r²SCAN predicts that BaZn4Sc2O8 in P2/m has a bulk modulus B of 124 GPa.

r²SCAN predicts that Ba4SrLa3Zn3TaO15 in P63mc has a bulk modulus B of 103 GPa.

r²SCAN gives CaBaSi<sub>4</sub> in I-4m2, No. 119 a bulk modulus B of 57 GPa.

r²SCAN predicts that NaBaBr3 in Pnma has a bulk modulus B of 22 GPa.